Within rev-vdW-DF2, a layer of F atoms adsorbed on the (10-12) surface of TaSi2 terminated by Si (9.8 fluorine atoms per square nanometer) (remark: this method missed its lab check on pure metals; the layer reconstructs the surface, and other reconstructions may be lower; metastable, as a structure with a displaced host atom lies lower) is found to have a mean adsorption energy per F atom, F taken from gaseous HF minus ½ H2, negative if exothermic of -1.17 eV.
Bi on Al's site in α-Al2O3 in R-3c (charge +1, spin 1/2, about C3 symmetry, nucleus: O with 3 Al at 1.84 to 1.98 Å and 1 Bi at 2.08 Å, 2.08 Å from the atom with the most spin, mean of 3 alike) was studied in PBEsol on HSE06 geometries, where its isotropic hyperfine interaction with the oxygen-17 nucleus equals -54.9 MHz, its ¹⁷O dipolar hyperfine coupling T (A∥ = a_iso + 2T) equals -28.8 MHz and its net unpaired spin inside the atomic Voronoi polyhedron equals 0.165 electrons.
The band of the antisymmetric Mo-O stretch of O bonded to Mo and W (mixed with the W-O stretch of O bonded to Mo and W; one mode per cell) at the reacting site after the step MoO2Cl2 → MoO2Cl* + Cl* on bare monoclinic WO3 (001) slab (computational cell 1.1 nm² in area) was studied in rev-vdW-DF2 (remark: the product may have lower forms), where its avg. bond length (stretching bonds) equals 1.823 angstrom.
Al(CH3)3* → Al(CH3)2* + CH3* on I-precovered, Al-terminated Al3Ta(110) (5.7 I/nm²) (slab area 1.4 × 10⁻¹⁴ cm² per cell) was studied in harmonic transition-state theory on rev-vdW-DF2 (remark: this method missed its lab check on clean surfaces' barriers; the layer rearranges into a higher form than its reference, and a lower one may exist; it may split as it lands; only an estimate, as no saddle converged), where its 200 °C forward rate constant, log10(k/s⁻¹) equals 8.6, its 300 °C forward rate constant, log10(k/s⁻¹) equals 9.3 and its 400 °C forward rate constant, log10(k/s⁻¹) equals 9.9.
the surface reaction CH3CH(CH2)N_ads → CH3CH(CH)N_ads + H_ads on CoSi2(110), Co/Si termination was studied in harmonic transition-state theory on optB88-vdW//rev-vdW-DF2 (remark: the same calculation in rev-vdW-DF2 missed its lab check on barriers), where its 200 °C forward rate constant, log10(k/s⁻¹) equals 9.2, its 300 °C forward rate constant, log10(k/s⁻¹) equals 9.9, its 400 °C forward rate constant, log10(k/s⁻¹) equals 10.4 and its log10 of the reverse reaction rate per site in s⁻¹ at unit coverages and 300 °C equals 9.3.
Re on Ga's site in β-Ga2O3 in C2/m (charge +3, spin 1/2, on the Ga site with 6 O at a mean 2.00 Å, about Cs symmetry, nucleus: O with 1 Re at 1.88 Å and 2 Ga at 1.92 to 2.13 Å, 1.88 Å from the atom with the most spin, mean of 2 alike) was studied in PBEsol on HSE06 geometries, where its isotropic hyperfine interaction with the oxygen-17 nucleus equals 0.73 MHz, its ¹⁷O dipolar hyperfine coupling T (A∥ = a_iso + 2T) equals -11.0 MHz, its ¹⁷O quadrupolar coupling constant C_Q equals -2.06 MHz and its net unpaired spin inside the atomic Voronoi polyhedron equals 0.070 electrons.
Within DFT-PBEsol, the band of the O-H stretch of OH bonded to Si (one mode per cell) at the reacting site after the step H2O(g) → OH* + H* (at two bonded surface atoms (bare Si and bare Si)) on otherwise H-covered Si(110) (1.3 nm² cell) (remark: the product may have lower forms) is found to have a ν̃_harm of 3589 1/cm.
The complex formed by a substitutional titanium impurity at the hafnium site and a substitutional sulfur impurity at the oxygen site in monoclinic HfO2 (charge +1, spin 1/2, on the O site with 3 Hf at a mean 2.08 Å, about C1 symmetry, nucleus: O with 4 Hf at 2.15 to 2.26 Å, 2.89 Å from the atom with the most spin) was studied in r²SCAN on HSE06 geometries (remark: this charge is never the stable one), where its ¹⁷O quadrupolar coupling constant C_Q equals -0.58 MHz and its net unpaired spin inside the atomic Voronoi polyhedron equals 0.041 electrons.
An In atom (bonded to 6 O; 3.87 Å from the defect) at an O vacancy with one H 4.1 Å away (charge -1; as H on metal; the missing O was bonded to 2 In and 2 Zn; the metals nearest to the vacant site are Zn at 1.6 Å, In at 1.8 Å, In at 2.5 Å, In at 3.1 Å and Zn at 3.3 Å) in amorphous In-Zn oxide (In:Zn = 1:1) was studied in DFT-r2SCAN (remark: such values missed their lab check, which had only other elements; a learned potential made the glass; metals trap two of the electrons, and in HSE06 such forms are almost never as stable as charge +1), where its C_Q (e²qQ/h) of ¹¹⁵In equals 196 MHz and its asymmetry parameter of the nuclear quadrupole interaction equals 0.57.
Within DFT-r2SCAN, a Ga atom (neighbours O at 1.82, 1.84 and 1.88 Å; H at 1.56 Å; nearest metal Ga at 2.98 Å; 1.56 Å from the defect) at an O vacancy holding one H (charge -1; as H on metal; the missing O was bonded to 2 In and 1 Ga; nearest metals Ga at 1.9 Å, In at 2.3 Å, In at 2.5 Å, In at 3.6 Å and Ga at 3.7 Å) in amorphous indium gallium oxide with an atomic In:Ga ratio of 1:1 (remark: not checked against measurements; a learned potential made the glass; it may ionize in a larger cell; metals trap two of the electrons, and in HSE06 such forms are almost never as stable as charge +1; without the cell's charged background, about 0.2 eV higher per unit of positive charge; with the core hole its sign may differ) is found to have a Ga 1s binding energy shift in the initial-state approximation, relative to the Ga mean in the pristine film of 0.07 eV and a ΔE_B(Ga 1s, initial state) with respect to the same site in the defect-free cell of 0.15 eV.
An O atom (bonded to 3 In; 2.57 Å from the defect) at an O vacancy holding two H (charge 0; as two H on metals; the missing O was bonded to 3 In and 1 Ga; nearest metals Ga at 1.8 Å, In at 2.3 Å, In at 2.4 Å, In at 2.5 Å and In at 3.6 Å) in amorphous In-Ga-Zn-O (In:Ga:Zn = 10:1:1) was studied in HSE06 on r²SCAN geometries (remark: such values missed their lab check; a learned potential made the glass; includes a lasting rearrangement of the glass), where its ¹⁷O quadrupole coupling C_Q (eQV_zz/h) equals 5.06 MHz.
Within HSE06 at r²SCAN's lattice, interstitial N next to interstitial N in wurtzite GaN in P63mc (charge 0, C1 symmetry, local vibrational mode: the highest of 7 found about its light atoms, shared by the defect's N and N) is found to have a ν_harm of 1652 1/cm.
Within BEEF-vdW on rev-vdW-DF2 geometries, an ordered monolayer of the phosphonic acid C12H11O3P (R-PO(OH)2 → RPO3H* + ½ H2, R = biphenyl-4-yl) on bare Rh(111) (4.02 molecules per nm², 2 per cell) (remark: not checked against measurements) is found to have a monolayer formation energy per molecule from the uncoated substrate and the vapor (negative values favorable) of -1.60 eV and a surface work function prior to functionalisation of 5.36 eV.
Within r²SCAN with a full core hole, an O atom (neighbours Zn at 1.91 Å (which has 4 O), Zn at 1.92 Å (4 O), In at 2.07 Å (5 O)) in amorphous In-Ga-Zn-O (In:Ga:Zn = 3:1:2) (melt-quench model no. 5, without defects, 1 eV smearing, energy calibration from the experimental ZnO peak position) (remark: not checked against measurements; a learned potential made the glass) is found to have an O K-edge XANES peak cross-section (only peak) of 1.10 Mb.
Within PBEsol (partly with r²SCAN force constants) + T-matrix, interstitial Mg in zinc-blende InP in F-43m (charge +2) (remark: not checked against measurements; the defect's scattering is probably a little low; a charged defect's resonance can depend on the cell's size) is found to have a lowest phonon scattering resonance frequency (sharp or broad) from phase-shift analysis of 2.2 THz.
a surplus Ir atom in BPSG with three B and two P atoms per 14 Si atoms (in the +1 charge state, mean over the most stable site of each cell) was studied in DFT-r2SCAN (remark: the glass is a bond-switching model), where its Bader charge of Ir equals 0.66 e and its total magnetic moment equals 2 μB.